Calculated properties

Crystal, Space group, System, Theory, a [Å], Cell length c [Å], Calculated density [g/cm^3], Average nearest-neighbour interatomic distance [Å], Shortest In–X distance (X in the first shell) [Å], Distance from In to its farthest first-shell neighbor [Å]
trigonal SnInCuAu2, #156, -4.5% biaxial strain in the (11-20) plane, r²SCAN, 4.473, 5.334, 11.78, 2.663, 2.675, 3.436